First-principles data

Within r²SCAN with HSE06 band edges, the oxygen vacancy (V_O) in Sr2HfO4 [I41/acd] (crystallographic site 16d, x/a = 0, y/b = 0.25, z/c = 0.29) (remark: further charges may be stable; The perfect crystal gains by a distortion that a defect or a carrier set off in another calculation, so it is probably unstable at 0 K, and these numbers are for the undistorted form) is found to have a transition level above valence band (+2/+1) of 3.24 eV, a transition level below conduction band (+2/+1) of 2.31 eV, a transition level above valence band (+1/0) of 4.18 eV and a transition level below conduction band (+1/0) of 1.37 eV.

The (100) surface of AlTiW2O8 [P-1] (ending in 3 O over O, from the bulk band edges) was studied in r²SCAN+U, where its ionization potential equals 5.49 eV.

The oxygen vacancy (V_O) in La3Ga5SnO14 [P321] (on the 6g position, fractional coordinates 0.08, 0.23, 0.76) was studied in DD-RSH-CAM (remark: further charges may be stable; By its imaginary polar vibration the perfect crystal would distort at 0 K, and these numbers are for the undistorted form), where its transition level above valence band (+2/0) equals 4.17 eV and its transition level below conduction band (+2/0) equals 2.46 eV.

A platinum self-interstitial (Pt_i) in beta-PtO2 [Pnnm] (chemical potential limit: equilibrium with host decomposition phases) was studied in r²SCAN with HSE06 band edges (remark: further charges may be stable), where its formation energy with Fermi level at valence band top (charge +4) equals 3.79 eV, its formation energy with Fermi level at valence band top (charge +3) equals 3.40 eV and its formation energy with Fermi level at valence band top (charge +2) equals 2.96 eV.

the Ba2Ir3O9(111) surface [I23] (3 O (out of BaO3) termination above 3 O) was studied in r2SCAN meta-GGA, where its work function equals 5.43 eV.

Within r²SCAN+U, the (10-10) surface of Ba3MnSn2O9 [P-3m1] (ending in half a plane of O over BaMnO and, on the other side, ending in half a plane of O over BaSnO, 2 O and BaSnO) is found to have a mean surface energy of 1.19 J/m², a filled surface states above valence top of 0.76 eV and a mean tensile surface stress averaged over directions of -0.7 N/m.

the Ruddlesden–Popper NaPrTiO4(101) surface (O (out of TiO) termination above Ti (out of TiO) and 2 O, from the bulk band edges) was studied in HSE06 hybrid DFT (remark: 4f levels left out), where its electron affinity equals 1.89 eV.

A pair made of the tellurium vacancy and nitrogen on the tellurium site (V_Te–N_Te) in ZnTe was studied in HSE06 hybrid DFT (remark: the host may rearrange around N_Te–v_Te(-1); N_Te–v_Te can rearrange into a lower defect; shallow levels aren't counted), where its lowest stable charge equals -1 e.

the AgCd2GaS4(001) surface [I-42m] (half a layer of Cd termination above 2 S) was studied in r2SCAN meta-GGA, where its tensile surface stress averaged over directions equals 0.0 N/m.

the Cu2InGaTe4(101) surface [I-4] (Te termination above In and, on the other side, Cu termination above Te) was studied in r²SCAN+rVV10, where its mean surface energy equals 0.55 J/m² and its mean tensile surface stress averaged over directions equals 0.2 N/m.

Within HSE06 hybrid DFT, a pair made of gallium on the zinc site and silver on the zinc site (Ga_Zn–Ag_Zn) in ZnO is found to have a transition level above valence band (+1/0) of 0.77 eV and a transition level below conduction band (+1/0) of 1.76 eV.

The strontium vacancy (V_Sr) in Ba3SrSb2O9 [P-1] (on the 1b lattice site at 0, 0, 0.5) was studied in r²SCAN with HSE06 band edges, where its zero phonon line (electron capture at charge -1) equals 3.75 eV, its relaxation energy (electron capture at charge -1) equals 1.48 eV, its mean phonon energy (electron capture at charge -1) equals 50 meV, its classical barrier to nonradiative capture (electron capture at charge -1) equals 0.87 eV, its emission peak if radiative (electron capture at charge -1) equals 2.27 eV and its emission width at 300 K (electron capture at charge -1) equals 0.74 eV.